At the VASP (RPBE) level, the +1% strained Ir3Pt/Ru/Rh(111) surface shows a lowest second-layer exchange energy of 0.10 eV, a signed deviation of OH from the scaling relation of 0.05 eV, a η_ORR of 0.963 V and a dissolution potential of 1.27 V.
According to RPBE, Pt3Sn/Ru(0001) at +1% strain, 150 °C has a lowest second-layer exchange energy of 1.16 eV.
According to RPBE, Pt3Ag/Re(0001) under −1.5% strain at 120 °C has a lowest second-layer exchange energy of 0.74 eV.
According to our DFT code (PBE), Ru(0001)-supported Ru3Pt at 175 °C under a pressure of 1000 Pa has a lowest second-layer exchange energy of 1.20 eV, an activation energy of the reaction between O and H atoms of 1.48 eV, an Ea(OH + H) of 0.94 eV and a log10 of the cleaning time in s of 2.22.
At the VASP (RPBE) level, Ir(111)-supported Pt3Au at 400 °C under a pressure of 10000 Pa shows a lowest second-layer exchange energy of 0.79 eV, an activation energy of the reaction between O and H atoms of 1.04 eV, an Ea(OH + H) of 0.57 eV and a log10 of the cleaning time in s of -3.64.
According to RPBE, Pd3Au/Pt(111) at +2% strain, 250 °C has a lowest second-layer exchange energy of 0.06 eV and a CO adsorption energy E_ads of -1.50 eV.
At the RPBE level, +2% strained Pt(111) at 10000 Pa and 350 °C shows a lowest second-layer exchange energy of 0.00 eV and an Ea(OH + H) of 0.30 eV.
According to VASP (RPBE), Pt3Ga/Re(0001) at −1.5% strain, 250 °C has a lowest second-layer exchange energy of 1.05 eV, a CO adsorption energy E_ads of -0.948 eV, a metal–CO stretching frequency for on-top CO of 438 1/cm and a C-O stretch freq. (CO, top site) of 2067 1/cm.
According to VASP (RPBE), the −2% strained Pd3Au/Pd(111) surface has a lowest second-layer exchange energy of 0.42 eV, a signed deviation of OH from the scaling relation of 0.24 eV, a η_ORR of 0.591 V and an overpotential for the hydrogen evolution reaction of 0.22 V.
According to RPBE, Pt/Pd/Re(0001) at 150 °C has a lowest second-layer exchange energy of -0.18 eV.
At the RPBE level, Pt3In/Re(0001) under +0.5% strain at 250 °C shows a lowest second-layer exchange energy of 0.81 eV and a CO adsorption energy E_ads of -0.751 eV.
According to RPBE, Pt-covered Rh(111) strained by +0.5% at a temperature of 180 °C and a pressure of 10000 Pa has a lowest second-layer exchange energy of 0.43 eV, an activation energy of the reaction between O and H atoms of 0.84 eV and an Ea(OH + H) of 0.23 eV.
At the RPBE level, −1.5% strained Cu(111) at 200 Pa and 250 °C shows a lowest second-layer exchange energy of 0.00 eV and an activation energy of the reaction between O and H atoms of 1.04 eV.
According to our DFT code (PBE), Pt/Ru(0001) at −2% strain, 300 °C, 3000 Pa has a lowest second-layer exchange energy of 0.44 eV, an activation energy of the reaction between O and H atoms of 0.64 eV, an Ea(OH + H) of 0.25 eV and a log10 of the cleaning time in s of -5.80.
At the RPBE level, Ir3Ru on Ru(0001) at a strain of −1.2%, a temperature of 85 °C and a pressure of 10000 Pa shows a lowest second-layer exchange energy of 0.27 eV and an activation energy of the reaction between O and H atoms of 1.08 eV.
According to VASP (RPBE), the Os3Re overlayer on Re/Ru(0001) at 400 °C under 100 Pa has a lowest second-layer exchange energy of 0.35 eV, an Ea(OH + H) of 1.15 eV and a log10 of the cleaning time in s of 3.69.